Computed values

r2SCAN+rVV10 run on clean (-111) facet of m-ZrO2, ligand transfer O* + PCl3 → O-PCl2* + Cl*, which hands Cl to a top Zr atom (originally bonded to 6 O), 1.33 nm² cell (remark: other bonds change too; the saddle may be that of another motion) finished: zero-point correction to the activation barrier (from an intermediate) = -0.03 eV, ZPE correction to the transition-state energy (vs. separated reactants) = 0.00 eV
r2SCAN+rVV10 run on H-terminated Ge(001)-(2×1) except at the reaction site, reaction SiHCl3(g) → SiHCl2* + Cl* (dissociative adsorption; SiHCl2 goes to the Ge atom and Cl to the B atom) at the two atoms of one dimer (bare Ge and bare B), 2.56 nm² cell finished: zero-point energy correction to the activation energy from the adsorbed state = -0.02 eV, ZPE correction to the transition state energy, referenced to the separated reactants = -0.01 eV, zero-point vibrational energy (ZPVE) correction to the adsorption energy of the reactant before it reacts = 0.01 eV
r2SCAN+rVV10 run on H-terminated Si(001)-(2×1) except at the reaction site, reaction SiH2I2(g) → SiH2I* + I* (dissociative adsorption) at neighbouring atoms of two dimers in one row (bare Si and bare Si), 2.36 nm² cell finished: zero-point energy correction to the activation energy from the adsorbed state = -0.01 eV, ZPE correction to the transition state energy, referenced to the separated reactants = 0.00 eV, zero-point vibrational energy (ZPVE) correction to the adsorption energy of the reactant before it reacts = 0.00 eV, change in the product's energy relative to the separated reactants on including ZPE = 0.03 eV
r2SCAN+rVV10 run on hydroxylated anatase TiO2(001), OH_t density = 4.7 nm⁻² (t = terminal), reaction O-H* + O-TiF3* → (O)2TiF2* + HF (later ligand exchange; following O-H* + TiF4 → O-TiF3* + HF; the grafted Ti is bonded to one O and one OH of the surface), 1.28 nm² cell finished: zero-point energy correction to the activation energy = -0.12 eV, ZPE(separated products) − ZPE(initial state) = -0.11 eV
r2SCAN+rVV10 run on SiO2(101) surface (α-cristobalite) bearing 4.9 OH/nm² as single silanols, reaction O-GeH3* + O3 → O-GeH2(OOOH)* (oxidant's insertion; following O-H* + Ge2H6 → O-GeH3* + GeH4; the grafted Ge is bonded to one O of the surface; GeH3 = germyl), 1.63 nm² cell finished: zero-point energy correction to the activation energy from the adsorbed state = -0.03 eV, ZPE correction to the transition state energy, referenced to the separated reactants = 0.00 eV, zero-point vibrational energy (ZPVE) correction to the adsorption energy of the reactant before it reacts = 0.03 eV, change in the product's energy relative to the separated reactants on including ZPE = 0.17 eV
r2SCAN+rVV10 run on (110)-oriented Si with an otherwise H-saturated surface, reaction PH2* + H* → PH* + H2(g) (elimination from an adsorbed fragment; the group's H leaves with the other site's H) at two bonded surface atoms (Ge-PH2 and Ge-H), 1.25 nm² cell finished: ZPE correction to the activation barrier = -0.12 eV
r2SCAN+rVV10 run on β-Si3N4(0001) with 6.0 NH2 and 6.0 NH per nm², reaction N-H* + B(OEt)3 → N-B(OEt)2* + EtOH (first ligand exchange), 1.50 nm² cell finished: zero-point energy correction to the activation barrier from the adsorbed state = -0.11 eV, ZPE correction to the TS energy (relative to separated reactants) = -0.12 eV, ΔZPE of adsorption prior to reaction = -0.01 eV, ZPE correction to the reaction energy from separated reactants to separated products = -0.02 eV
r2SCAN+rVV10 run on uncovered InP(110) surface, reaction SiH3(NiPr2) → SiH3* + NiPr2* (dissociative adsorption), 1.47 nm² cell finished: zero-point energy correction to the activation energy from the adsorbed state = -0.03 eV, ZPE correction to the transition state energy, referenced to the separated reactants = -0.02 eV, zero-point vibrational energy (ZPVE) correction to the adsorption energy of the reactant before it reacts = 0.02 eV, change in the product's energy relative to the separated reactants on including ZPE = -0.04 eV
r2SCAN+rVV10 run on hydroxylated α-Al2O3(0001), with 15.3 bridging OH per nm², reaction O-H* + SiH2(NMe2)2 → O-SiH2(NMe2)* + HNMe2 (first ligand exchange), 1.37 nm² cell finished: zero-point energy correction to the activation barrier from the adsorbed state = -0.08 eV, ZPE correction to the TS energy (relative to separated reactants) = -0.09 eV, ΔZPE of adsorption prior to reaction = -0.01 eV, ZPE correction to the reaction energy from separated reactants to separated products = 0.04 eV
r2SCAN+rVV10 run on amorphous AlOF, ligand transfer F* + HCOOH → HCOO* + HF, which hands HCOO to a top Al atom (originally bonded to 4 F and 2 O), 1.39 nm² cell (remark: one site of one small amorphous model; other bonds change too; the starting site has a lower form) finished: zero-point correction to the activation barrier from the adsorbed state = -0.10 eV, ΔZPE_ads (before reaction) = 0.06 eV
r2SCAN+rVV10 run on Ge(110):H (1 H per top Ge), etch step (*Ge)(*GeH)GeCl2 → the surface without it + GeCl2(g) (GeCl2 leaving; once the site has reacted with 1 HCl), 1.36 nm² cell finished: ZPE correction to the activation barrier = -0.05 eV, zero-point contribution to the reaction energy, to separated products = -0.05 eV
r2SCAN+rVV10 run on bare TiN(100), etch step *NH2 + *NH → *N + NH3(g) (NH3 forming from NH2 and a neighbouring NH; once the site has reacted with 3 HF), 1.16 nm² cell (remark: the initial surface may have a lower form; the reference surface relaxed to a lower form; the saddle covers only a later part of the step) finished: ZPE correction to the activation energy = -0.14 eV
r2SCAN+rVV10 run on hydroxylated monoclinic HfO2(-111), with 2.3 terminal OH and 2.3 bridging OH per nm², reaction OH* + tBuOH → OtBu* + H2O (surface group's replacement), 1.31 nm² cell finished: zero-point energy correction to the activation barrier from the adsorbed state = -0.12 eV, ZPE correction to the TS energy (relative to separated reactants) = -0.09 eV, ΔZPE of adsorption prior to reaction = 0.03 eV, ZPE correction to the reaction energy from separated reactants to separated products = -0.11 eV
r2SCAN+rVV10 run on otherwise clean GaSb(110), reaction PH3(g) + Cl* → PH2* + HCl(g) (exchange with a surface group; the molecule's H atom bonds to the surface group's Cl atom, and the rest of the molecule stays on the surface) at a surface Ga atom, a neighbouring Sb bears H, 1.58 nm² cell (remark: the saddle may be that of another motion) finished: zero-point energy correction to the activation energy from the adsorbed state = -0.08 eV, ZPE correction to the transition state energy, referenced to the separated reactants = 0.00 eV
r2SCAN+rVV10 run on H-covered 3C-SiC(001) 2×1 surface, reaction SiH4(g) + H* → SiH3* + H2(g) (exchange with a surface group; the molecule's Si atom gives one of its own H atoms to the leaving group, and takes the surface's) at a surface Si atom, 1.52 nm² cell finished: zero-point energy correction to the activation energy from the adsorbed state = -0.12 eV, ZPE correction to the transition state energy, referenced to the separated reactants = -0.09 eV, zero-point vibrational energy (ZPVE) correction to the adsorption energy of the reactant before it reacts = 0.04 eV, ZPE correction to the reaction energy, separated reactants → separated products = -0.11 eV
r2SCAN+rVV10 run on clean GaAs(110) surface, reaction GeH4(g) → GeH3* + H* (dissociative adsorption; GeH3 goes to the Ga atom and H to the As atom) at two bonded surface atoms (bare Ga and bare As), 1.35 nm² cell finished: zero-point energy correction to the activation energy from the adsorbed state = -0.08 eV, ZPE correction to the transition state energy, referenced to the separated reactants = -0.06 eV, zero-point vibrational energy (ZPVE) correction to the adsorption energy of the reactant before it reacts = 0.03 eV, change in the product's energy relative to the separated reactants on including ZPE = 0.01 eV
r2SCAN+rVV10 run on AlAs (110) surface, otherwise clean, reaction Al(CH3)2* → AlCH3* + CH3* (decomposition of an adsorbed fragment; the group's CH3 moves to a surface Al atom that is bonded to its site, and its Al atom bonds to a surface As atom that is two bonds from its site) at two bonded surface atoms (Al-CH3 and As-Al(CH3)2), 1.36 nm² cell (remark: the surface rearranged as it relaxed) finished: ZPE(TS) − ZPE(initial state of the path) = -0.02 eV, zero-point correction to ΔE_rxn = 0.02 eV
r2SCAN+rVV10 run on clean Pt(111), reaction N2H4 → NH2* + NH2* (dissociative adsorption), 1.07 nm² cell (remark: a structure isn't fully relaxed; its electronic state is in doubt) finished: zero-point energy correction to the activation energy from the adsorbed state = -0.15 eV, ZPE correction to the transition state energy, referenced to the separated reactants = -0.05 eV, change in the product's energy relative to the separated reactants on including ZPE = -0.07 eV